Simulation summary

compound & symmetry & system & method & remark & result \\
\hline
3C-SiC & F-43m & B on C's site, net spin 2 μB at charge +1 and 1 μB at charge 0 & DD-r2SCAN & such values missed their lab check & free-to-bound emission linewidth at 0 K (electron capture in charge state +1) 0.39 eV \\
surface reaction CH$_{3}$OH(ads) → CH$_{3}$(ads) + OH(ads) on (CH$_{3}$)$_{3}$CN-covered Mo(110) (2.9 (CH$_{3}$)$_{3}$CN per nm²) & - & 1.75 nm² cell & RPBE//rev-vdW-DF2 & a structure isn't fully relaxed; a lower path, on which other bonds change too, may exist & reverse activation barrier from the separately adsorbed products 2.94 eV; E$_{TS}$ − E(gas-phase reactant) 1.68 eV \\
monoclinic HfO2 & P21/c & interstitial H next to interstitial O, net spin 0 μB at charge +1 and 1 μB at charge 0, in a metastable form at charge 0 & DD-r2SCAN & a lower electronic state was found; one charge is never the lowest (negative U); such values missed their lab check & lattice relaxation energy in charge state +1, starting from the relaxed structure of charge state 0 2.89 eV; Huang–Rhys factor for lattice relaxation after the charge-state change 0 → +1, evaluated in charge state +1 59; effective phonon energy ħΩ in charge state +1, along the +1/0 configuration coordinate 47 meV; effective phonon energy ħΩ in charge state 0, along the +1/0 configuration coordinate 33 meV \\
amorphous indium-zinc oxide (1:1 In:Zn) & - & O atom (bonded to 2 In and 2 Zn; 3.89 Å from the defect) at interstitial H (charge -1; as a hydroxyl; nearest metals In at 2.5 Å, In at 2.7 Å, In at 2.8 Å, In at 2.8 Å and In at 3.1 Å) & LAK on r2SCAN geometries & such values missed their lab check; a learned potential made the glass; it may ionize in a larger cell; metals trap two of the electrons, and in HSE06 such forms are almost never as stable as charge +1 & ¹⁷O quadrupolar coupling constant C_Q -1.83 MHz \\
reaction Ru(dmpd)2* → Ru(dmpd)* + dmpd* on Ru(0001) & - & dmpd: 2,4-dimethylpentadienyl & optB88-vdW//rev-vdW-DF2 & this method puts whole depositions too far uphill & reaction energy for separately adsorbed reactants and products -2.71 eV \\
adsorbate-free Co(0001) surface & - & ordered monolayer of the alcohol C18H38O (R-OH → RO* + ½ H2, R = octadecyl), 4.76 molecules per nm², 1 per cell & rev-vdW-DF2 & this kind of calculation missed its lab check & z$_{max}$(molecules) − z$_{max}$(uncoated surface), excluding H atoms 20.2 angstrom \\
AlN (aluminum nitride) & - & $\mathrm{Li_{Al}}$-$\mathrm{Ga_{Al}}$ associate, charge 0, spin 1, about Cs symmetry & PBEsol on HSE06 geometries & - & total spin-up minus spin-down population of the Al atoms 0.04 electrons; total spin-up minus spin-down population of the Ga atoms 0.00 electrons; total spin-up minus spin-down population of the Li atoms 0.06 electrons; total spin-up minus spin-down population of the N atoms 1.91 electrons \\
one chlorine atom introduced into the amorphous Al$_{60}$Ti$_{40}$ structure & - & in one cell, at the highest saddle of the easiest endless path, with nearby atoms Al 2.24, Ti 2.35, Ti 2.42 Å away, without zero-point energy & r2SCAN meta-GGA & not checked against measurements; a site's energy may be too low, if the glass itself settled; a most stable site has a host atom moved to another place, and a lower one may have been missed; for H in metallic glasses such barriers are mostly above the measured ones; a learned potential made the glass & diffusion barrier 2.10 eV \\
SiH$_{4}$(ads) on F-precovered Rh(111) with an F areal density of 11.9 × 10^14 cm⁻² & - & 1.01 nm² cell & optB88-vdW//rev-vdW-DF2 & a rough estimate, and no saddle & energy for the molecule to squeeze through the adlayer, with the gas-phase molecule as zero 0.35 eV \\
CF$_{2}$ adsorbed on F-terminated Si(111), with one F on each top Si atom & - & coverage 0.87 per nm², intact & RPBE-D3//r2SCAN+rVV10 & not checked against measurements; an idealized termination; at best metastable, as a reacted form is lower in r2SCAN+rVV10 & adsorption energy (negative if bound) 0.02 eV \\
α-cristobalite SiO2(101) with 4.9 single silanols per nm² & - & reaction O-H* + SiI4 → O-SiI3* + HI (first ligand exchange), 1.63 nm² cell & transition-state theory on rev-vdW-DF2//r2SCAN+rVV10 & r2SCAN+rVV10 missed its lab check on barriers & log10 of the barrier-crossing rate in s⁻¹ per vacant site from the gas phase at 100 °C and 1 Torr -7.5; log10 of the barrier-crossing rate in s⁻¹ per vacant site from the gas phase at 200 °C and 1 Torr -6.1; log10 of the barrier-crossing rate in s⁻¹ per vacant site from the gas phase at 300 °C and 1 Torr -5.1; log10 of the barrier-crossing rate in s⁻¹ per vacant site from the gas phase at 400 °C and 1 Torr -4.5; log10 of the first-order rate constant in s⁻¹ for barrier crossing from the adsorbed state at 100 °C -1.9; log10 of the first-order rate constant in s⁻¹ for barrier crossing from the adsorbed state at 200 °C 1.0 \\
amorphous 3:1:1 indium-gallium-zinc oxide & - & In atom (bonded to 5 O; 3.37 Å from the defect) at interstitial H (charge -1; as H on metal; nearest metals Ga at 1.8 Å, In at 1.9 Å, Zn at 3.0 Å, In at 3.4 Å and In at 3.4 Å) & HSE06 on r2SCAN geometries & such values missed their lab check, which had only other elements; a learned potential made the glass; usually not the lowest form at this charge & ¹¹⁵In C_Q -70 MHz \\
H-capped Ge(110) (H:Ge = 1:1 in the top layer) carrying 17.7 adsorbed O per nm² & - & 1.36 nm² cell & RPBE//r2SCAN+rVV10 & a rebuilt layer, which a real surface needn't reach; r2SCAN+rVV10 missed its lab check on level shifts & vacuum potential energy step change from the unmodified surface, relative to the deep-slab potential 1.84 eV \\
beta-gallium oxide & C2/m & $\mathrm{C_{i}}$, charge +4, no free-carrier scattering, averaged over directions & r2SCAN + T-matrix and Boltzmann transport & this method missed its lab check on dopants that give free carriers; the defect's scattering is probably a little low & concentration of defects at which the phonon thermal conductivity at 300 K falls by 10% 7e+18 per cm³; concentration of defects at which the phonon thermal conductivity at 300 K falls by 50% 1e+20 per cm³ \\
solid Nb(hmds)(CH2tBu)2(C3H9NSi) (CH2tBu has SMILES CC(C)(C)[CH2-], C3H9NSi has SMILES C[Si](C)(C)[N-2]) & - & molecular crystal, space group P-1, 4 formula units per primitive cell, hypothetical packing copied from the Ta analogue & r2SCAN+rVV10//rev-vdW-DF2 & the same calculation in rev-vdW-DF2 missed its lab check on differences between like compounds & electronic sublimation energy (no vibrational corrections) 131.7 kJ mol⁻¹; sublimation enthalpy at 298 K from the static energy with a −2RT correction 126.7 kJ mol⁻¹ \\
vacuum-separated ZrO$_{2}$ (111) slab containing 6 cation layers and constructed from the monoclinic structure (space group P21/c) & - & bare, doped with 1 La for Zr and 1 interstitial H per 49 Å² cell, dopants in the second cation layer & PBEsol on r2SCAN+rVV10 geometries & not checked against measurements & doping reaction energy (reactants: H$_{2}$O and hexagonal La$_{2}$O$_{3}$, by-product: monoclinic ZrO$_{2}$) -0.111 eV per La; ΔE$_{vac}$(doped) − ΔE$_{vac}$(undoped) with ΔE$_{vac}$ taken as dopant-side face minus far face 0.02 eV \\